LDA gives CaTiO3 (Pnma) a mh* (harmonic average over directions) of 0.733 mₑ. PBE gives alpha-MgH₂ (P4₂/mnm) (P = 8 GPa) a mh* (harmonic average over directions) of 0.957 mₑ. vdW-DF-C09 gives SnBr2 (Pnma) (-3.6% biaxial strain in the (001) plane, other dimensions held) (remark: doubtful) a mh* (harmonic average over directions) of 0.504 mₑ. WC predicts that K₂Sn₂O₃ (I2₁3) (+0.8% biaxial strain parallel to (111)) has a mh* (harmonic average over directions) of 0.191 mₑ, a total energy per atom referenced to zero strain of 0.483 meV atom⁻¹ and an average of the two in-plane principal stresses (tension taken as positive) of 0.464 GPa. GLLB-SC predicts that Mg₂GeSiN₄ (P2₁) has a mh* (harmonic average over directions) of 1.934 mₑ. WC gives ordered Ga₀.₆Al₀.₄N (I4̄m2) a mh* (harmonic average over directions) of 0.518 mₑ. LDA gives SiCN₂H₅BrCl₂ (Pmm2) a mh* (harmonic average over directions) of 0.223 mₑ. PBEsol gives KSr₂AsI₂ (P6̄m2) a mh* (harmonic average over directions) of 1.059 mₑ, a Hill shear modulus of 13.29 GPa, a Young's modulus E in the Hill approximation of 33.59 GPa, a single-crystal elastic constant C11 of 41.11 GPa and a single-crystal elastic constant C12 of 18.74 GPa. r2SCAN+D3(BJ) gives ZrCl₄ (P2/c) (remark: doubtful) a mh* (harmonic average over directions) of 1.812 mₑ. rev-vdW-DF2 predicts that InBN₂ (Pmmn) has a mh* (harmonic average over directions) of 0.298 mₑ. PBEsol predicts that Ti₂N₂O (Cmc2₁) (-3% biaxial strain parallel to (100)) (remark: doubtful) has a mh* (harmonic average over directions) of 2.131 mₑ. PBE predicts that PbBe3O4 (P-62c) (remark: doubtful) has a mh* (harmonic average over directions) of 2.187 mₑ. PBEsol gives ordered Zr₀.₆Hf₀.₄O₂ (C2/m) (constrained to the Zr₃Ti₂O₁₀ lattice) a mh* (harmonic average over directions) of 0.698 mₑ. PBEsol predicts that a sheet of GeS has a mh* (harmonic average over directions) of 0.197 mₑ. r2SCAN+D3(BJ) gives Cd₄ZnHgTe₆ (Pm) (+2.25% [010] uniaxial strain) a mh* (harmonic average over directions) of 0.191 mₑ. r2SCAN predicts that B2CS (R3m) has a mh* (harmonic average over directions) of 0.388 mₑ. PBEsol predicts that BPO₄ (P1) (-2% biaxial strain parallel to (001)) (remark: doubtful) has a mh* (harmonic average over directions) of 4.272 mₑ. GFN1-xTB (tight binding) gives ordered W₀.₅Mo₀.₅Se₂ (P6̄m2) (+1% biaxial strain parallel to (0001)) a mh* (harmonic average over directions) of 0.631 mₑ, a total energy per atom referenced to zero strain of 2.098 meV atom⁻¹ and an average of the two in-plane principal stresses (tension taken as positive) of 1.736 GPa. revPBE+D3 predicts that Mg₃Cd₄HgSe₈ (Pm) (+2% biaxial strain in (010), no Poisson relaxation) has a mh* (harmonic average over directions) of 0.322 mₑ, a total energy per atom referenced to zero strain of 7.313 meV atom⁻¹ and an average of the two in-plane principal stresses (tension taken as positive) of 2.057 GPa. PBEsol gives In3ScO6 (R32) (remark: doubtful) a mh* (harmonic average over directions) of 1.997 mₑ. TPSS predicts that TiSnS₄ (P3̄m1) (+2.4% biaxial strain parallel to (0001)) (remark: doubtful: the gap is so narrow that the bands may be inverted) has a mh* (harmonic average over directions) of 0.623 mₑ. PBEsol gives ordered CuCl₀.₂₅I₀.₇₅ (Cm) a mh* (harmonic average over directions) of 0.465 mₑ. r2SCAN gives Ga2AlP3 (P3m1) a mh* (harmonic average over directions) of 0.282 mₑ. LDA predicts that a 2D sheet of GeSc₂Te₄ has a mh* (harmonic average over directions) of 0.251 mₑ. vdW-DF-C09 predicts that Ba₂ZrPbO₆ (P4/mmm) (+1% biaxial strain parallel to (110)) (remark: doubtful) has a mh* (harmonic average over directions) of 1.183 mₑ. r2SCAN predicts that a 2D sheet of ordered Sb₂Se₁.₅Te₁.₅ (remark: doubtful) has a mh* (harmonic average over directions) of 0.763 mₑ. r2SCAN gives YIn₄N₅ (I4/m) (-1.5% biaxial strain parallel to (001)) a mh* (harmonic average over directions) of 0.712 mₑ, a total energy per atom referenced to zero strain of 6.608 meV atom⁻¹ and an average of the two in-plane principal stresses (tension taken as positive) of -5.341 GPa. PBEsol predicts that RbSbF₆ (R3̄) (-2.4% biaxial strain parallel to (101̄0)) (remark: doubtful) has a mh* (harmonic average over directions) of 8.890 mₑ. PBE gives SrPbTi₂O₆ (Amm2) (-3% biaxial strain parallel to (001)) (remark: doubtful) a mh* (harmonic average over directions) of 1.387 mₑ. WC gives defect chalcopyrite HgGa₂Se₄ (-3% biaxial strain parallel to (110)) a mh* (harmonic average over directions) of 0.229 mₑ. LDA predicts that PbZrO₂Br₂ (P4mm) (remark: doubtful) has a mh* (harmonic average over directions) of 0.793 mₑ. LDA gives Rb₂SnCl₆ (P4/mnc) (remark: doubtful) a mh* (harmonic average over directions) of 1.749 mₑ.